At the hybrid DFT (HSE06) level, Pt at the Si position (PtSi) in β-carborundum (3C polytype, charge +1, spin 1/2, about C1 symmetry, nucleus: Pt with 4 C at 2.01 to 2.03 Å, part of the defect and with the most spin) (remark: transition-metal guests' couplings missed their lab check; the orbital term is left out, and may be large) shows an axial hyperfine parameter b for platinum-195 (defined by A∥ = a + 2b) of 338 MHz.